Computed values

When Cs4NaAu3 in Pmm2 is calculated with HSE, the computed E_g^SOC is 0.00 eV. We ran r²SCAN on Ba8PtAg2Au in P2/m and found that its computed E_g^SOC is 0.00 eV. When Ag2PbNiCl8 in P2/m is calculated with r²SCAN+U+rVV10, the computed E_g^SOC is 0.00 eV. We ran r²SCAN+U on CuPtAsO6 in C2/c and found that its computed E_g^SOC is 0.00 eV. We ran r²SCAN+rVV10 on InCrTe3 in P2_1/m and found that its computed E_g^SOC is 0.00 eV. We ran r²SCAN on Sr2Pb2Cu2RuO8Cl in P4/mmm and found that its computed E_g^SOC is 0.00 eV. We ran r²SCAN on PtCuZn in P3m1 and found that its computed E_g^SOC is 0.00 eV. When Zr2Pt2In in P4_2/mnm is calculated with r²SCAN, the computed E_g^SOC is 0.00 eV.